{"compound": "bare Rh(111)", "system": "band of the antisymmetric Rh-N stretch of NH bonded to N and two Rh (one mode per cell) at the reacting site after the step N2H4 → NHNH2* + H* (N2H4 dissociates at a bond to H), 1.0 nm² cell", "method": "rev-vdW-DF2", "remark": "the product may have lower forms", "d_avg of the bonds involved in the stretching mode [angstrom]": 2.071}
{"compound": "Si dangling bond back-bonded to three Si atoms near the HfSiO4/Si(001) interface", "system": "0.6 Å into the Si from interface 1, the upper (001) face of Si against HfSiO4, total charge -1, reaction: Si-H + H in a bond of the channel → bare Si + H2", "method": "HISS + transition-state theory with a kT/h prefactor", "remark": "one path at one site in one model; the bonds that change differ from those named; an end point may not be fully relaxed; the same calculation in HSE06 missed its lab check", "log10 of the zero-point-energy-corrected forward reaction frequency in Hz (s⁻¹) at 125 °C": 0.4, "log10 of the zero-point-energy-corrected forward reaction frequency in Hz (s⁻¹) at 400 °C": 5.7, "common logarithm of the zero-point-corrected back-reaction rate in s⁻¹ at 125 °C": 0.8, "common logarithm of the zero-point-corrected back-reaction rate in s⁻¹ at 400 °C": 6.0}
{"compound": "polar orthorhombic (Pca21) ZrO2 with Ca on 3.12% of the cation sites and Nb on 6.25% of the cation sites", "system": "stress-free, one quasi-random Zr29Nb2CaO64 cell, uniform polarization reversal through the tetragonal structure", "method": "HSE06 on r2SCAN+rVV10 geometries", "remark": "not checked against measurements", "ferroelectric switching barrier [meV per formula unit]": 33.9}
{"compound": "Cu2O", "space_group": "Pn-3m", "system": "Na-for-Cu substitution complexed with the Cu vacancy, ground-state configuration in each charge state", "method": "HSE06 hybrid DFT", "remark": "not checked against measurements", "V_rel (q = -1, EF = VBM) [Å3]": -5.6, "ΔV_rel (q = -1, EF = EC) [Å3]": -9.4, "biaxial strain coefficient of the defect formation energy ((001) plane, tensile positive), lowest value over all orientations, charge state -1, Fermi energy at the valence-band edge [meV/%]": -10, "upper bound over defect orientations of the formation energy change per unit tensile biaxial strain in the (001) plane, charge -1, Fermi level at VBM [meV/%]": 55, "strain sensitivity of the defect formation energy under [110] uniaxial tensile stress, signed minimum over orientations (q = -1, Fermi level at VBM) [meV/%]": -8, "strain coefficient of the formation energy (tension positive) for uniaxial loading along [110] with free lateral relaxation, most positive over orientations, charge -1, Fermi level at EV [meV/%]": 45}
{"compound": "a parallel bilayer of GaSe in AbbA BccB stacking", "system": "at +2% biaxial strain, sites lettered from the bottom, anions in capitals", "method": "HSE06-D3(BJ) on r2SCAN+rVV10 geometries", "remark": "not checked against measurements", "potential step (top vacuum minus bottom vacuum) [mV]": -12.9}
{"compound": "Ge_Si defect near the interface between amorphous SiO2 and the amorphous InGaZnO4 beneath it", "system": "at a depth of 0.2 Å in amorphous SiO2 from interface 2, 4-fold coordinated by O", "method": "HISS", "remark": "one site in one model; shallow levels aren't counted", "Fermi-level-independent charge state in the band gap of amorphous InGaZnO4 [e]": 0.00}
{"compound": "wurtzite GaN", "space_group": "P63mc", "system": "Cd on Ga's site next to F on N's site, charge 0, spin 1/2, about C1 symmetry, nucleus: Cd with 3 N at 2.15 to 2.18 Å and 1 F at 2.36 Å, part of the defect, 3.13 Å from the atom with the most spin", "method": "r2SCAN on HSE06 geometries", "remark": "this charge is never the stable one", "∫(ρ↑ − ρ↓) dV over the atom's Voronoi cell [electrons]": 0.103}
{"compound": "m-HfO2", "system": "Al-for-Hf substitution complexed with a S-for-O substitution, charge +3, on the O site with 3 Hf at 2.04 to 2.14 Å, atom: Al with 5 O at 1.83 to 2.00 Å, 1 S at 2.30 Å and 2 Hf at 2.76 to 2.83 Å, part of the defect", "method": "r2SCAN meta-GGA", "Al Bader charge q (ground state) [e]": 2.48}
{"compound": "ZnO", "system": "As-for-Zn substitution, total spin moment of 1 μB in the +2 charge state and 0 μB in the +1 charge state", "method": "HSE06 hybrid DFT", "remark": "one charge is never the lowest (negative U); one vibration describes it poorly; such values missed their lab check", "SHR in charge state +2, from the geometry of charge state +1": 34, "effective vibrational energy ħΩ of the charge +2 state along the +2/+1 configuration coordinate [meV]": 39, "SHR in charge state +1, from the geometry of charge state +2": 42, "effective vibrational energy ħΩ of the charge +1 state along the +2/+1 configuration coordinate [meV]": 27}
{"compound": "otherwise hydrogen-covered germanium (001)-(2×1) surface", "system": "reaction PH2* + H* → PH* + H2(g) (elimination from an adsorbed fragment; the group's H leaves with the other site's H) at the two atoms of one dimer (Ge-PH2 and Ge-H), slab model with a 2.56 nm² lateral cell", "method": "transition-state theory on r2SCAN+rVV10", "remark": "not checked against measurements", "log10 of the rate coefficient for crossing the barrier, in s⁻¹, at 300 °C": -3.5, "log10 of the rate coefficient for crossing the barrier, in s⁻¹, at 400 °C": -0.9, "log10 of the rate coefficient for crossing the barrier, in s⁻¹, at 500 °C": 1.1}
{"compound": "WS2 monolayer", "system": "one impact of a neutral 25 eV H atom, normal impact, line of incidence missing the top S by 0.49 Å and the W 1.6 Å below the top by 1.42 Å, substrate at 0 K, z measured downward from the highest host atom, z < 0 above", "method": "r2SCAN molecular dynamics", "remark": "the pseudopotentials make the closest collision's repulsion too low; one trajectory, not a mean", "instantaneous separation r between the projectile and its nearest neighbour at 6.1 fs [angstrom]": 1.28, "instantaneous separation r between the projectile and its nearest neighbour at 7.4 fs [angstrom]": 0.68, "instantaneous separation r between the projectile and its nearest neighbour at 12.5 fs [angstrom]": 1.26, "instantaneous separation r between the projectile and its nearest neighbour at 19.3 fs [angstrom]": 1.50, "instantaneous separation r between the projectile and its nearest neighbour at 26.6 fs [angstrom]": 2.15, "instantaneous separation r between the projectile and its nearest neighbour at 32.6 fs [angstrom]": 3.10}
{"compound": "threefold-coordinated As with a dangling bond (bonded to one Al, one Ga and one In) near the interface of Al2O3 on As-terminated (001) In0.5Ga0.5As", "system": "1.0 Å into the In0.5Ga0.5As from interface 2, the lower As-terminated (001) face of In0.5Ga0.5As against Al2O3, total charge 0, reaction: As-H + NH3 → As-NH2 + H2", "method": "HISS", "remark": "one path at one site in one model; an end point may not be fully relaxed; not checked against measurements", "relative energy of the initial configuration (zero: neutral passivated defect alone + gaseous NH3) [eV]": 0.18}
{"compound": "amorphous InGaZnO4 quenched at 270 K/ps", "system": "O atom (neighbours Ga at 1.88 Å (which has 4 O), Ga at 1.92 Å (4 O), In at 2.23 Å (4 O); 2.97 Å from the defect) at an O vacancy holding one H (charge 0; as H on metal; the missing O was bonded to 1 In and 2 Ga; nearest metals Ga at 1.7 Å, Ga at 1.7 Å, Zn at 2.9 Å, In at 3.4 Å and Zn at 3.5 Å)", "method": "LAK on r2SCAN geometries", "remark": "not checked against measurements; a learned potential made the glass; this form is never the stable one in HSE06", "¹⁷O isotropic hyperfine coupling constant [MHz]": -58.2, "oxygen-17 principal hyperfine parameter A of smallest magnitude [MHz]": -48.2, "principal ¹⁷O hyperfine coupling constant of intermediate magnitude [MHz]": -48.3, "largest-magnitude principal value of the ¹⁷O hyperfine tensor [MHz]": -78.3}
{"compound": "bixbyite Y2O3", "system": "Si-for-Y substitution complexed with the O vacancy, charge +1, on the Y site with 6 O at 2.25 to 2.33 Å, atom: Y with 5 O at 2.20 to 2.29 Å, 2.4 Å from the defect", "method": "HSE06 ΔSCF on r2SCAN geometries", "remark": "such values missed their lab check, which had only other elements", "Y 3d XPS chemical shift vs. the equivalent site in the defect-free crystal [eV]": 0.40, "Y 3d core-level binding energy shift relative to the average over Y sites in the perfect crystal [eV]": 0.38}
{"compound": "P21/c monoclinic phase of ZrO2 with Sc dopants at 12.5% of cation sites and charge-neutralizing O vacancies at 3.12% of sites", "system": "in-plane lattice fixed to the polar phase's (001) plane at +2% biaxial strain, most stable orientation of this phase, one Zr28Sc4O62 special quasirandom structure", "method": "r2SCAN+rVV10", "Q_Bader(Sc), mean [e]": 2.11, "Q_Bader(Zr), mean [e]": 2.68, "Q_Bader(O), mean [e]": -1.34}
{"compound": "rupture of the Si–N linkage of Si(NH2)(OH)2-NH2, a molecular model of silicon nitride, by HF together with HCl in aqueous medium", "system": "reactants plus 3 explicit H2O, preformed etchant complex conc. 1 M, associative mechanism", "method": "ωB97M-V/C-PCM//B3LYP-D4", "remark": "this method missed its lab check; ωB97M-V's Si-N barriers are far below those from measured etch rates", "Gibbs free energy barrier at 25 °C (largest rise from the reactants or any preceding minimum) [kJ mol⁻¹]": 41.3, "base-10 logarithm of the per-bond Eyring rate in s⁻¹ at 25 °C and a pre-associated etchant concentration of 1 mol L⁻¹": 5.5}
{"compound": "tetragonal P4mm PbZr0.5Ti0.5O3(001) ferroelectric capacitor with Ir(001) electrodes under short-circuit boundary conditions", "system": "16 cation planes thick, ending in (Zr,Ti)O2 below and PbO above, ordered alloy, fcc Ir strained to fit the film, abrupt single-domain model, polarized toward the top interface", "method": "r2SCAN+rVV10", "remark": "not checked against measurements", "out-of-plane polarization of the mid-film structure, evaluated at zero field [μC/cm2]": 86.2, "dielectric displacement at the film centre [μC/cm2]": 86.6, "out-of-plane strain εzz in the middle of the film (vs. bulk at the same in-plane lattice constants) [%]": 0.3, "mean out-of-plane polar shift between the cation and anion sublattices in the bulk [angstrom]": 0.42}
{"compound": "Ru thermal ALD on Ru(10-15) with Ru(acac)2(CO)2 as precursor and N2H4 as co-reactant", "system": "doses: 10 Pa for 2 s then 100 Pa for 10 s, with 5 s purges, acac: acetylacetonate", "method": "a mean-field microkinetic model on optB88-vdW//rev-vdW-DF2 (worse than guessing on published processes)", "remark": "this model missed its lab check; every site acts as a step edge in the model; the model has no sink for the precursor's carbon, so any that stays limits growth; self-limited growth", "net Ru atom uptake per ALD cycle at 400 °C [atoms/nm²]": 0.72}
{"compound": "balanced reaction MoI4(g) + 10/3 SiH3CH3(g) → MoSi2(s) + 4/3 SiI3CH3(g) + 4 H2(g) + 2 CH4(g)", "method": "ωB97M(2) with measured sublimation enthalpies and rev-vdW-DF2's formation energy of the solid", "remark": "the same calculation in ωB97M-V missed its lab check", "reaction enthalpy at 298 K [eV]": -4.71}
{"compound": "Be and Sn co-doped wurtzite GaN (4.17% and 4.17% of cation sites, respectively)", "system": "zero stress, one Ga44Be2Sn2N48 SQS supercell, coherent switching path through the planar layered-hexagonal structure", "method": "HSE06 on r2SCAN+rVV10 geometries", "remark": "not checked against measurements", "ferroelectric switching barrier [meV per formula unit]": 464.2}
{"compound": "CH2CHCCH on Ir(100)", "method": "RPBE//rev-vdW-DF2", "remark": "the same calculation in rev-vdW-DF2 missed its lab check on binding energies", "G_ads (harmonic), 10 Pa, 200 °C [eV]": -1.70, "G_ads (harmonic), 10 Pa, 300 °C [eV]": -1.39, "G_ads (harmonic), 10 Pa, 400 °C [eV]": -1.08}
{"compound": "4H-SiC", "system": "Sc-for-Si substitution complexed with the C vacancy, 4H polytype, charge 0, spin 1/2, on the hexagonal site of C and the quasi-cubic site of Si, about Cs symmetry, nucleus: Si with 3 C at 1.86 to 1.88 Å, with the most spin", "method": "r2SCAN on HSE06 geometries", "∫(ρ↑ − ρ↓) dV over the atom's Voronoi cell [electrons]": 0.328}
{"compound": "amorphous In-Ga-O with In:Ga = 1:5", "system": "Ga atom (bonded to 4 O; 3.86 Å from the defect) at interstitial H (charge -1; as a hydroxyl; nearest metals Ga at 2.2 Å, Ga at 2.3 Å, In at 2.7 Å, Ga at 3.3 Å and Ga at 3.6 Å)", "method": "HSE06 on r2SCAN geometries", "remark": "such values missed their lab check; a learned potential made the glass; the structure isn't a minimum in HSE06; it may ionize in a larger cell; metals trap two of the electrons, and in HSE06 such forms are almost never as stable as charge +1", "⁷¹Ga quadrupole coupling constant (C_Q) [MHz]": 14.7}
{"compound": "glassy CaMgSi2O6", "system": "reaction Mg-O + NH3 → Mg-NH2 + H-O of one molecule with one Mg-O bond, one representative bond (d = 1.99 Å), attacked Mg with 5 O neighbours, leaving O with 1 Si, 1 Mg and 1 Ca neighbours at 101° and 114° to the bond", "method": "r2SCAN+rVV10", "remark": "barely checked against measurements; a learned potential made the glass; other bonds change too; probably about 0.2 eV too low, to judge by coupled cluster on molecules; the search is unsure in glasses with a metal; includes the molecule's move from another atom, where it may react more easily; the product is barely a minimum", "barrier height from the molecule's lowest-energy configuration adjacent to the bond [eV]": 2.01}